Calculated properties

As-for-Si substitution at a Si dangling bond with three N back-bonds near the interface of Si3N4 on polar Al0.25Ga0.75N surfaces, 5.1 Å into the amorphous Si3N4 from interface 2, the N face, (000-1), of Al0.25Ga0.75N against Si3N4 / TASK (remark: one site in one model; shallow levels aren't counted) / equilibrium trap charge state with the Fermi level at Ev of Al0.25Ga0.75N: 0.00 e / charge state with the lowest formation energy for EF at the CBM of Al0.25Ga0.75N: -2 e
AlN, Mg–Ti defect pair (Mg_Al–Ti_Al), charge -1, spin 1/2, about Cs symmetry, nucleus: Mg with 4 N at 2.01 to 2.07 Å, part of the defect, 3.0 Å from the atom with the most spin / DD-PBE0 on HSE06 geometries (remark: the isotropic part lacks core polarization) / isotropic HFCC of magnesium-25: 0.23 MHz / anisotropic ²⁵Mg hyperfine coupling constant b (A∥ = a + 2b): -0.17 MHz
adsorbate-free W (110) facet, surface W atom (bonded to 10 W, and to Si of the adsorbate; 0.1 Å above the adsorbate-free surface's top heavy atom) beside the adsorbed product of the step SiH3(NiPr2) → SiH3* + NiPr2*, coverage 0.88 per nm² / r2SCAN ΔSCF on r2SCAN+rVV10 geometries (remark: its lab check passed, but had no case like this; the product may have lower forms) / W 4f7/2 binding energy (referenced to the Fermi level, calibrated to one measured line): 31.06 eV / tungsten 4f7/2 core-electron binding energy shift (ΔCEBE) from the same level in the substrate: -0.33 eV / W 4f7/2 core-level shift excluding final-state screening, relative to the same line of the substrate: -0.18 eV / relaxation contribution to the W 4f7/2 chemical shift with respect to the substrate peak: -0.15 eV
AlP (F-43m) with Zn on 3.12% of the Al sites (7.6×10²⁰ cm⁻³), periodic array of neutral dopants, at the undoped r2SCAN lattice, no spin-orbit coupling / HSE06 on r2SCAN geometries (remark: this method missed its lab check) / calculated hole-induced band gap change in the pristine host (jellium model, equal carrier density): 0.005 eV / hole optical mass in the jellium-doped pure host at equal carrier density: 0.613 m_e / unscreened Drude plasma frequency of the pure host with equivalent jellium-compensated hole doping: 1.31 eV
single Mo atom adsorbed at an A-type, square-microfaceted step of Ag(111) / transition-state theory on RPBE with r2SCAN+rVV10's prefactor (remark: the same calculation in r2SCAN+rVV10 missed its lab check on barriers; the adatom is metastable, as it's lower once it enters or rearranges the surface; the prefactor is assumed, and may be tenfold off; only a scale, as the barrier is under 3 kT) / step-edge exchange rate per path for adatom descent at 400 °C: 7.4e+10 s⁻¹
a-InGaZnO (In:Ga:Zn = 1:2:1), O atom (bonded to 2 Ga and 1 Zn at 1.88 to 1.95 Å), defect-free, quenched sample 7 / LAK on r2SCAN geometries (remark: such values missed their lab check; a learned potential made the glass) / C_Q(¹⁷O): 5.24 MHz
interphase-boundary diffusion of S along coincidence-matched Ru(0001)/N-terminated TiN(111), matched at 16:13 surface cells, rotated by 13.9°, TiN strained by 0.3% and 0.3% / r2SCAN (remark: this method missed its lab check; an idealized interface) / energy of substitutional S relative to the lowest-energy S configuration there: 0.00 eV / energy difference between the substitutional S–vacancy pair on Ru sites and the most stable state of S there: 0.58 eV
GaN, Al–F defect pair (Al_Ga–F_i), charge 0, spin 1/2, about Cs symmetry, nucleus: Al with 1 F at 1.72 Å and 3 N at 1.87 to 1.88 Å, part of the defect, 3.11 Å from the atom with the most spin / HSE06 (remark: this charge is never the stable one; the isotropic part lacks core polarization) / ²⁷Al Fermi contact coupling A_iso: -2.79 MHz / axial part b of the aluminum-27 hyperfine interaction (A∥ = A_iso + 2b): 0.65 MHz
second transition state in the aqueous cleavage of the Si-As bond of SiF3-AsH2 (a cluster model of arsenic-doped silicon) by F⁻, 3 further explicit waters, etchant at 1 mol/L, associative path; at this point: Si-O forms / ωB97M-V/SMD//B3LYP-D4 / Wiberg bond index of the Si–As bond to the leaving group: 0.84 / IAO charge on the central Si atom: 1.76 e / leaving As atom charge (IAO): -0.19 e / Wiberg index for the partially formed Si-O bond: 0.09
polar orthorhombic (Pca21) Hf0.5Zr0.5O2 with Ga on 3.12% of the cation sites and P on 3.12% of the cation sites, stress-free, one quasi-random Hf15Zr15GaPO64 cell, uniform polarization reversal with the polar and spacer layers swapping roles / r2SCAN (remark: the same calculation in r2SCAN+rVV10 missed its lab check; another path to the same state is lower; real films switch at far lower fields) / intrinsic coercive field from the maximum slope of the switching path, forward: 27.7 MV/cm / intrinsic coercive field from max. dE/dP along the path, backward switching: 24.0 MV/cm
reaction Sc(acac)3* → Sc(acac)2* + acac* on Al/Sc-terminated Al3Sc(111) precovered with 1.5 acac per nm², 2.03 nm² cell, acac: acetylacetonate / harmonic transition-state theory on optB88-vdW//rev-vdW-DF2 (remark: the same calculation in rev-vdW-DF2 missed its lab check on clean surfaces' barriers; the saddle has no imaginary mode on a rigid slab; DFT didn't follow the whole path; may be too fast, as any rise to the separated fragments isn't counted) / log10 of the forward rate coefficient in s⁻¹ at 200 °C: 2.8 / log10 of the forward rate coefficient in s⁻¹ at 300 °C: 4.6 / log10 of the forward rate coefficient in s⁻¹ at 400 °C: 5.9 / log10(sr) at 300 °C, with sr the reactive sticking coefficient without blocking by the layer: 0.0
β-Ga2O3 (C2/m), Al–Ti defect pair (Al_Ga–Ti_Ga), charge 0, spin 1/2, on the Ga site with 6 O at a mean 2.00 Å and the Ga site with 6 O at a mean 2.00 Å, about C1 symmetry, nucleus: Ga with 6 O at 1.93 to 2.08 Å, 3.08 Å from the atom with the most spin / r2SCAN on HSE06 geometries (remark: rough, as it's sensitive to the k-mesh; the isotropic part lacks core polarization; in a test radical the isotropic part was over 25% off the all-electron value) / Fermi contact term for ⁶⁹Ga: 213 MHz / ⁶⁹Ga anisotropic hyperfine parameter b (A∥ = a + 2b): 1.26 MHz
antipolar Pbca-HfO2 with 12.5% of the host cations replaced by gadolinium and 3.12% of the oxygen sites left vacant to compensate, clamped to the polar phase's (111) plane at -2% biaxial strain, in its own lowest orientation, one quasi-random Hf28Gd4O62 cell / r2SCAN+rVV10 / Q_Bader(Gd), mean: 2.21 e / Q_Bader(Hf), mean: 2.72 e / Q_Bader(O), mean: -1.37 e
ZnO (P6_3mc), As_O at a perfect a-type screw dislocation in the basal plane, Burgers vector 1/3⟨11-20⟩, line along ⟨11-20⟩, core structure: shuffle set, in the middle of a six-membered ring, one defect per 12.9 Å of line / HSE06 on r2SCAN geometries (remark: the same calculation in r2SCAN missed its lab check in Si; the core shifts or is rebuilt, so it depends on the defects' spacing) / binding energy to the dislocation (positive = attractive) for a mid-gap Fermi level, charge state +3 at the core and +1 in the bulk: 2.99 eV / Eb to the dislocation (q = +3, Eb > 0 attractive): 3.05 eV / Eb to the dislocation (q = +1, Eb > 0 attractive): 2.34 eV / Eb to the dislocation (q = 0, Eb > 0 attractive): 1.34 eV / Eb to the dislocation (q = -1, Eb > 0 attractive): 1.18 eV
amorphous In-Zn oxide (In:Zn = 2:1), O atom (bonded to 3 In and 1 Zn; 3.69 Å from the defect) at interstitial H (charge -1; as H on metal; nearest metals In at 1.8 Å, In at 2.1 Å, In at 2.4 Å, Zn at 3.0 Å and Zn at 3.1 Å) / r2SCAN (remark: not checked against measurements; a learned potential made the glass; usually not the lowest form at this charge; without the cell's charged background, about 0.2 eV higher per unit of positive charge; with the core hole its sign may differ) / initial-state chemical shift of the O 1s binding energy from its mean in the defect-free film: -0.73 eV / change in the atom's initial-state O 1s binding energy on introducing the defect: -0.12 eV
β-Si3N4(0001) surface with 6.0 NH2 groups and 6.0 NH groups per nm², etch step (*N)2(*NH)SiCl + H2O(g) → (*N)2(*NH)Si(OH) + HCl(g) (H2O replacing Cl), 1.50 nm² cell / transition-state theory on HSE06-D3(BJ)//r2SCAN+rVV10 with a ωB97M-V cluster correction (remark: r2SCAN+rVV10 missed its lab check on barriers; the saddle may be that of another motion) / log10(r/s⁻¹) for barrier crossing per vacant site from the gas at 1 Torr and 25 °C: -20.3 / log10(r/s⁻¹) for barrier crossing per vacant site from the gas at 1 Torr and 250 °C: -10.0 / log10(r/s⁻¹) for barrier crossing per vacant site from the gas at 1 Torr and 600 °C: -4.4 / log base 10 of the per-second reaction rate constant of the adsorbed species at 25 °C: -16.3 / log base 10 of the per-second reaction rate constant of the adsorbed species at 250 °C: -3.7 / log base 10 of the per-second reaction rate constant of the adsorbed species at 600 °C: 3.1
baddeleyite (ZrO2), Si–O defect pair (Si_Zr–O_i), charge -1, spin 1/2, about C1 symmetry, nucleus: Zr with 8 O at 2.07 to 2.40 Å, 2.26 Å from the atom with the most spin / HSE06 (remark: this charge is never the stable one; the isotropic part is numerically unsure by about 3 MHz; the isotropic part lacks core polarization) / ⁹¹Zr isotropic hyperfine coupling constant: 11.7 MHz
elementary step Si2H6* → SiH3SiH2* + H* on the Pt-precovered (17.7 per nm²) Si-terminated PtSi(011) surface, axes b < a < c, 1.58 nm² cell / r2SCAN+rVV10//rev-vdW-DF2 (remark: the same calculation in rev-vdW-DF2 missed its lab check on clean surfaces' barriers; no saddle, as the path falls straight to the products; a reactant or product has no intact minimum) / energy of the highest point on the proposed path relative to the gas-phase reactant: -0.43 eV
a single Cr adatom on Si(100)-(2×1), with one Cl on each dimer atom / transition-state theory on PBEsol with r2SCAN+rVV10's prefactor (remark: the same calculation in r2SCAN+rVV10 missed its lab check on barriers; the adatom is metastable, as it's lower once it enters or rearranges the surface; the saddle lies beneath the surface) / k_hop,2 per path, second-easiest direction (T = 25 °C): 1.4e+06 s⁻¹ / k_hop,2 per path, second-easiest direction (T = 100 °C): 1.5e+07 s⁻¹ / k_hop,2 per path, second-easiest direction (T = 250 °C): 2.1e+08 s⁻¹ / k_hop,2 per path, second-easiest direction (T = 400 °C): 9.2e+08 s⁻¹
amorphous Al2O3 between TaN(001) electrodes, Ta atom (bonded to 6 N at 2.24 to 2.30 Å and 1 Ta at 2.79 Å; 2.2 Å into the electrode from the electrode's outer plane) in a stack / LAK ΔSCF on r2SCAN geometries (remark: atoms' shifts narrowly missed their lab check; one small model of the interface; the stack has a lower, rebuilt form) / ΔEB(Ta 4f) relative to TaF5 vapor (solid referred to the Fermi level, vapor to the vacuum level): -12.04 eV / relative Ta 4f binding energy (mean line inside the electrode set to zero): -0.35 eV
one niobium atom on an unsupported 1T-PtS2 monolayer with two sulfur vacancies, one on each side, at the closest possible distance, at its deepest site / r2SCAN+rVV10 (remark: at its deepest site the atom has taken the place of one Pt, which it pushed off; a lower state that displaces an atom of the sheet isn't counted) / normal distance to the central plane of the 2D layer: 0.19 angstrom / Bader partial charge of niobium: 1.85 e / Nb magnetic moment (Hirshfeld): 0.05 Bohr magnetons / total spin moment of the cell: 1 Bohr magnetons / shortest Nb-Pt distance: 2.40 angstrom / shortest Nb-S distance: 2.42 angstrom
Ru(EtCp)2 adsorbed on hydroxylated monoclinic HfO2(001), with 7.6 bridging OH per nm², coverage 0.95 per nm², intact / r2SCAN+rVV10 / Q_Bader(adsorbate), net: 0.03 e / adsorbate-induced shift of the vacuum level: -0.50 eV
parallel bilayer of Bi2SeTe2 in AbCaB AbCaB stacking, sites lettered from the bottom, anions in capitals / LDA (remark: not checked against measurements) / valence band maximum with respect to the top-surface vacuum level: -5.300 eV / conduction band edge Ec relative to the vacuum level on the upper side: -4.785 eV
ordered Hf0.5Zr0.5O2 (Pc), N–Ti defect pair (N_O–Ti_Hf), polar orthorhombic phase, Hf and Zr in alternate (001) planes, charge 0, spin 1/2, on the O site with 2 Hf and 1 Zr at a mean 2.11 Å, about C1 symmetry, nucleus: N with 1 Ti at 1.94 Å, 1 Hf at 2.26 Å and 1 Zr at 2.29 Å, part of the defect and with the most spin / HSE06 (remark: this charge is never the stable one) / ¹⁴N isotropic hyperfine coupling constant: 21.0 MHz / dipolar hyperfine coupling T of ¹⁴N (A∥ = A_iso + 2T): 36.7 MHz / ¹⁴N nuclear quadrupole coupling constant: 5.50 MHz / η: 0.08 / Voronoi atomic spin population ρ: 0.846 electrons / integrated s spin density inside the atomic PAW sphere: 0.018 electrons